reaction Ru(CH2CHCHCH2)(PhEt)(g) + 16 O2(g) → Ru(s) + 12 CO2(g) + 8 H2O(g), PhEt: ethylbenzene by r2SCAN+rVV10//rev-vdW-DF2 (remark: this method missed its lab check, putting depositions too far uphill) => electronic reaction energy ΔEr -66.20 eV, ΔG at 200 °C with each gas at 1 bar -67.54 eV, ΔG at 300 °C with each gas at 1 bar -67.90 eV, ΔG at 400 °C with each gas at 1 bar -68.28 eV
reaction TiF4(g) + 12 SiH2Cl2(g) → TiSi2(s) + 8 SiHCl3(g) + 2 SiF2(g) + 8 H2(g), per TiF4 consumed by rev-vdW-DF2 (remark: this method missed its lab check, putting depositions too far uphill) => electronic reaction energy ΔEr 1.17 eV, ΔG at 200 °C with each gas at 1 bar -1.46 eV, ΔG at 300 °C with each gas at 1 bar -1.92 eV, ΔG at 400 °C with each gas at 1 bar -2.41 eV
reaction Mo((CH3)3CN)2(N(CH3)2)2(g) + 2 SiH3N(CH3)2(g) → MoSi2(s) + 2 CH3C(CH2)CH3(g) + 4 CH3NCH2(g) + 6 H2(g) + N2(g) by r2SCAN+rVV10//rev-vdW-DF2 (remark: this method missed its lab check, putting depositions too far uphill) => electronic reaction energy ΔEr 5.80 eV, ΔG at 200 °C with each gas at 1 bar -1.88 eV, ΔG at 300 °C with each gas at 1 bar -3.23 eV, ΔG at 400 °C with each gas at 1 bar -4.58 eV
reaction 3/2 Al(CH3CH(CH2)CH3)3(g) + CoCp2(g) → CoAl(s) + 1/2 AlCp(g) + 3/2 CpH(g) + 3/2 CH3CH(CH3)CH3(g) + 3 CH3C(CH2)CH3(g) by r2SCAN+rVV10//rev-vdW-DF2 (remark: this method missed its lab check, putting depositions too far uphill) => electronic reaction energy ΔEr 0.31 eV, ΔG at 200 °C with each gas at 1 bar -2.76 eV, ΔG at 300 °C with each gas at 1 bar -3.35 eV, ΔG at 400 °C with each gas at 1 bar -3.94 eV
reaction Ir(EtCp)(cod)(g) + AlH(CH3)2(g) → IrAl(s) + 17/7 cyclo[C(CCH2)CHCHCHCH](g) + 47/7 H2(g), cod: 1,5-cyclooctadiene by r2SCAN+rVV10//rev-vdW-DF2 (remark: this method missed its lab check, putting depositions too far uphill) => electronic reaction energy ΔEr 6.44 eV, ΔG at 200 °C with each gas at 1 bar 0.53 eV, ΔG at 300 °C with each gas at 1 bar -0.43 eV, ΔG at 400 °C with each gas at 1 bar -1.40 eV
reaction Ir(EtCp)(chd)(g) + 9/2 H2(g) → Ir(s) + 13/2 C2H4(g), chd: 1,3-cyclohexadiene by optB88-vdW//rev-vdW-DF2 (remark: this method missed its lab check, putting depositions too far uphill) => electronic reaction energy ΔEr 0.86 eV, ΔG at 200 °C with each gas at 1 bar -0.47 eV, ΔG at 300 °C with each gas at 1 bar -0.83 eV, ΔG at 400 °C with each gas at 1 bar -1.18 eV
reaction Mo(PF3)6(g) + 9 H2(g) + 6 NH3(g) → Mo(s) + 3 N2(g) + 6 PH3(g) + 18 HF(g) by r2SCAN+rVV10//rev-vdW-DF2 (remark: this method missed its lab check, putting depositions too far uphill) => electronic reaction energy ΔEr 18.71 eV, ΔG at 200 °C with each gas at 1 bar 9.23 eV, ΔG at 300 °C with each gas at 1 bar 7.40 eV, ΔG at 400 °C with each gas at 1 bar 5.59 eV
the reaction 4 Ir(acac)3(g) + 5 SiHCl3(g) + 23 H2(g) → Ir4Si5(s) + 12 CH3CHCH2(g) + 12 CH2CO(g) + 15 HCl(g) + 12 H2O(g), acac: acetylacetonate by r2SCAN+rVV10//rev-vdW-DF2 (remark: this method missed its lab check, putting depositions too far uphill) => electronic reaction energy ΔEr 17.65 eV, ΔG at 200 °C with each gas at 1 bar 0.05 eV, ΔG at 300 °C with each gas at 1 bar -3.78 eV, ΔG at 400 °C with each gas at 1 bar -7.51 eV
reaction RhCp(CO)2(g) + 5 (CH3)2NNH2(g) → Rh(s) + 5 CH3NCH2(g) + 5 HCN(g) + 2 CO(g) + 15/2 H2(g) by RPBE//rev-vdW-DF2 (remark: this method missed its lab check, putting depositions too far uphill) => electronic reaction energy ΔEr 7.88 eV, ΔG at 200 °C with each gas at 1 bar -3.84 eV, ΔG at 300 °C with each gas at 1 bar -5.80 eV, ΔG at 400 °C with each gas at 1 bar -7.77 eV
reaction 2 TaI5(g) + 11 Al(CH3)3(g) → Ta2Al(s) + 10 Al(CH3)2I(g) + 13 CH3(g) by rev-vdW-DF2 (remark: this method missed its lab check, putting depositions too far uphill) => electronic reaction energy ΔEr 18.59 eV, ΔG at 200 °C with each gas at 1 bar 10.60 eV, ΔG at 300 °C with each gas at 1 bar 9.16 eV, ΔG at 400 °C with each gas at 1 bar 7.73 eV
reaction Ni(CO)4(g) + 2 SiH2I2(g) → NiSi2(s) + 4 CO(g) + 2 H2(g) + 2 I2(g), per Ni(CO)4 consumed by r2SCAN+rVV10//rev-vdW-DF2 (remark: this method missed its lab check, putting depositions too far uphill) => electronic reaction energy ΔEr 4.53 eV, ΔG at 200 °C with each gas at 1 bar 1.39 eV, ΔG at 300 °C with each gas at 1 bar 0.79 eV, ΔG at 400 °C with each gas at 1 bar 0.20 eV
the reaction 2 Ni(tmeda)Cl2(g) + 4/3 SiH2I2(g) → Ni2Si(s) + 2 tmeda(g) + 1/3 SiCl4(g) + 4/3 I2(g) + 8/3 HCl(g), tmeda: tetramethylethylenediamine by r2SCAN+rVV10//rev-vdW-DF2 (remark: this method missed its lab check, putting depositions too far uphill) => electronic reaction energy ΔEr 1.93 eV, ΔG at 200 °C with each gas at 1 bar -0.47 eV, ΔG at 300 °C with each gas at 1 bar -0.92 eV, ΔG at 400 °C with each gas at 1 bar -1.36 eV
reaction Ni(PF3)4(g) + Al(CH3)3(g) → NiAl(s) + 4 PF3(g) + 3/2 C2H6(g) by optB88-vdW//rev-vdW-DF2 (remark: this method missed its lab check, putting depositions too far uphill) => electronic reaction energy ΔEr -0.17 eV, ΔG at 200 °C with each gas at 1 bar -2.51 eV, ΔG at 300 °C with each gas at 1 bar -2.97 eV, ΔG at 400 °C with each gas at 1 bar -3.41 eV
reaction 4 IrAl(s) + [Al(N(CH3)2)3]2(g) → 6 AlN(s) + 4 Ir(s) + 3 C(s) + 9 CH4(g) by rev-vdW-DF2 (remark: this method missed its lab check, putting depositions too far uphill) => electronic reaction energy ΔEr -11.27 eV, ΔG at 200 °C with each gas at 1 bar -16.69 eV, ΔG at 300 °C with each gas at 1 bar -17.65 eV, ΔG at 400 °C with each gas at 1 bar -18.59 eV
the reaction Ta(N(CH3)2)5(g) + 3/2 [Al(N(CH3)2)3]2(g) → Al3Ta(s) + 9/2 HN(CH3)2(g) + 19/2 CH3NCH2(g) + 5/2 H2(g) by r2SCAN+rVV10//rev-vdW-DF2 (remark: this method missed its lab check, putting depositions too far uphill) => electronic reaction energy ΔEr 17.56 eV, ΔG at 200 °C with each gas at 1 bar 5.31 eV, ΔG at 300 °C with each gas at 1 bar 3.06 eV, ΔG at 400 °C with each gas at 1 bar 0.81 eV
the reaction 48/13 Al3Ta(s) + Ta((CH3)3CN)(N(CH3)2)3(g) → 23/13 Al4C3(s) + 4 AlN(s) + 61/13 TaC(s) + 27/2 H2(g) by rev-vdW-DF2 (remark: this method missed its lab check, putting depositions too far uphill) => electronic reaction energy ΔEr -10.73 eV, ΔG at 200 °C with each gas at 1 bar -20.19 eV, ΔG at 300 °C with each gas at 1 bar -21.51 eV, ΔG at 400 °C with each gas at 1 bar -22.87 eV